{"formula": "surface reaction AlH(CH3)I* → AlH(CH3)* + I* over θ-CuAl2(101) (Al/Cu termination)", "xc": "r2SCAN+rVV10//rev-vdW-DF2", "remark": "the same calculation in rev-vdW-DF2 missed its lab check; the saddle has no imaginary mode on a rigid slab", "Ea from the adsorbed reactant [eV]": 0.00, "saddle-point energy with respect to the gaseous reactant [eV]": -1.95}
{"formula": "amorphous InGaZnO_x (In/Ga/Zn molar ratio 2/1/1)", "case": "O atom (neighbours Ga at 1.91 Å (which has 4 O), Zn at 1.96 Å (4 O), In at 2.24 Å (6 O), In at 2.33 Å (6 O); 2.3 Å from the defect) at an O vacancy (charge +2; the missing O was bonded to 1 In and 2 Ga; nearest metals In at 2.0 Å, Ga at 2.6 Å, Ga at 2.7 Å, Zn at 3.1 Å and Zn at 3.3 Å), 1 eV broadening, energy scale calibrated to ZnO's measured peak", "xc": "r2SCAN with a full core hole", "remark": "not checked against measurements; a learned potential made the glass", "O K-edge absorption cross section at the 1st of 4 peaks [Mb]": 0.85, "oxygen K-edge photoabsorption cross section at peak 2 of 4 [Mb]": 0.74, "O K-edge XANES intensity at the top of peak 3 of 4 (as a cross section) [Mb]": 0.60, "O K-edge NEXAFS peak height (absolute cross section, 4th of 4 peaks) [Mb]": 0.40}
{"formula": "bare Ir(111)", "case": "band of the Ir-C stretch of CH2 bonded to C and Ir (one mode per cell) at the reacting site before the step ZnEt* → Zn* + Et* (earlier: ZnEt2 dissociates at its bond to Et), 1.0 nm² cell", "xc": "PBEsol", "remark": "such values missed their lab check in r2SCAN+rVV10", "harmonic vibrational frequency [cm-1]": 479}
{"formula": "a Ga vacancy near the interface of pseudomorphic Al0.25Ga0.75N on GaN(0001)", "case": "6.2 Å into the GaN from interface 1, the Ga face, (0001), of GaN against Al0.25Ga0.75N, at a site bonded to 4 N, Fermi level at the VBM of GaN, against α-Ga", "xc": "r2SCAN", "remark": "one site in one model; a broken-symmetry spin state; not checked against measurements", "defect formation energy E_f for q = +1 [eV]": 7.39}
{"formula": "PtAl2", "sg": "Fm-3m", "case": "free-standing 0.79 nm thick (100) film, 5 atomic layers, both faces Al-terminated", "xc": "r2SCAN", "electronic density of states at the Fermi energy, N(EF) [states/(eV atom)]": 0.371}
{"formula": "gaseous ScCl3(NCMe)", "case": "name: (acetonitrile)trichloroscandium", "xc": "ωB97M-V//ωB97X-D3(BJ)", "remark": "not checked against measurements", "adiabatic electron affinity (anion optimises to a rearranged structure) [eV]": 1.44, "vertical electron detachment energy of the rearranged anion [eV]": 3.37}
{"formula": "Mo", "sg": "Im-3m, no. 229", "case": "randomly distributed Ni_Mo substitutional defects, 12.0 per 100 lattice sites, atoms at rest, averaged over directions", "xc": "LDA + Kubo-Greenwood on PBEsol geometries", "electrical resistivity in the T → 0 limit [μΩ-cm]": 52.8, "concentration-normalised residual resistivity of the defects [μΩ cm per % of sites]": 4.4}
{"formula": "elementary step cyclo[C(C(CH2)(CH3))CHCHC(CH3)(O)CHCH]* -> cyclo[C(C(CH)(CH3))CHCHC(CH3)(O)CHCH]* + H* on the Ru(10-11) surface", "xc": "harmonic transition-state theory on RPBE//rev-vdW-DF2", "base-10 logarithm of the per-site reverse rate constant in s⁻¹ at 300 °C and unit coverages": 4.9}